When the (120) surface of HgCd3Te2Se2 [Pmn21] is calculated with r²SCAN+rVV10, the specific surface energy is 0.31 J m-2.
When a (10-10) slab of InGaSe3 [P31c, No. 159] is calculated with r²SCAN+rVV10 (remark: perhaps lowered by a distortion), the specific surface energy is 0.52 J m-2.
We ran r2SCAN on a (01-12) slab of Pt2Ga3 [P-3m1, No. 164] and found that its specific surface energy is 0.77 J m-2.
When a (100) slab of In2Cr3O12 [Pbcn, No. 60] (nonmagnetic calculation) is calculated with r2SCAN, the specific surface energy is 0.40 J m-2.
We ran r2SCAN on the (100) surface of SrLaAlO4 [I4mm] and found that its specific surface energy is 1.39 J m-2.
When a (102) slab of Mg2WMoN4 [Pbcm, No. 57] is calculated with r2SCAN, the specific surface energy is 2.77 J m-2.
When a (211) slab of β-NiGa (nonmagnetic calculation) is calculated with r2SCAN, the specific surface energy is 1.38 J m-2.
When a (21-30) slab of Zr3Ni2Si3 [P-62m, No. 189] (nonmagnetic calculation) is calculated with r2SCAN, the specific surface energy is 1.84 J m-2.